DFT results

Task: estimate the PBEsol result for CdIn₂SnAs₃P [No. 8].
Answer: formation energy -0.1 eV/atom